Calculated properties

When a surface Mo atom (bonded to 10 Mo, and to 2 Cl of the adsorbate; 0.1 Å above the adsorbate-free surface's top heavy atom) beside the adsorbed product of the step MoCl3* → MoCl2* + Cl* (earlier: MoCl5 dissociates at its bond to Cl, then the fragment gives Cl to the face) on clean Mo(110) (surface concentration Γ = 0.89 nm⁻²) is calculated with r2SCAN ΔSCF on r2SCAN+rVV10 geometries (remark: its lab check passed, but had no case like this; the product may have lower forms), the core-level Mo 3d5/2 binding energy (from the Fermi level, calibrated to one measured line) is 227.84 eV, the core-level Mo 3d5/2 binding-energy shift (relative to the substrate's own line) is -0.06 eV, the initial-state part of the Mo 3d5/2 shift (relative to the substrate's own line) is 0.14 eV and the final-state (screening) part of the Mo 3d5/2 shift (relative to the substrate's own line) is -0.20 eV.